## monoclinic Ni7Pd2Rh (C2, no. 5)
hybrid DFT (HSE06) results
calculated band gap: 0.00 eV